First-principles data

formula  space group  functional  result  measured
Ba2SiO4  Fddd  MS0  ΔEf -3.12 eV/atom  Ba2SiO4 (orthorhombic, Pnma): formation enthalpy -2272.3 kJ/mol, or -3.3644 eV/atom (298 K)
BeCu2SiTe4  I-4  r2SCAN50+SOC  theoretical E_gap 3.59 eV  -
CaCdAl8O14  C2  HSE  theoretical E_gap 5.17 eV  -
B20 RuSi  -  GGA-PBEsol  cell volume per atom 12.9 Å^3/atom  -